InGaAsP in P3m1, (11-20) surface, 4.1 Å film
functional: PBEsol
electron affinity χ: 3.6 eV

CdO, (001)-oriented film, about 12 Å thick, with Cu for the outermost Cd
functional: revPBE
DOS within ~0.2 eV of EF: 0.702 states/eV per atom